Calculated properties

- amorphous InGaZnO4 with a low mass density of 5.24 g cm⁻³, O atom (bonded to 2 In and 2 Ga; 2.97 Å from the defect) at an O vacancy holding one H (charge +1; as H on metal; the missing O was bonded to 2 Ga and 1 Zn; nearest metals Ga at 1.9 Å, Zn at 2.7 Å, Ga at 3.1 Å, Zn at 3.2 Å and Ga at 3.3 Å): r2SCAN (remark: such values missed their lab check; a learned potential made the glass) ¹⁷O quadrupolar coupling constant C_Q 2.60 MHz, electric-field-gradient (EFG) asymmetry η 0.40